{"formula": "dried amorphous SiO2 surface with strained, exposed Si and a free OH density of 1.4 nm⁻²", "case": "N atom (in C8H24N4Ta; bonded to 2 C and Ta; accepting an H bond from O; one of 4 alike) of reacted Ta(NMe2)5 (split into C8H24N4Ta (on O) and C2H6N (on Si)), coverage 0.69 per nm²", "xc": "HSE06 ΔSCF on r2SCAN+rVV10 geometries", "remark": "not checked against measurements; one small patch, and a learned potential made the glass; the surface is metastable, as it has a lower form; other products may be lower", "core-level N 1s binding-energy shift (relative to N bonded to 2 C and Ta in gaseous Ta(NMe2)5, the mean over its unlike such atoms) [eV]": 0.62}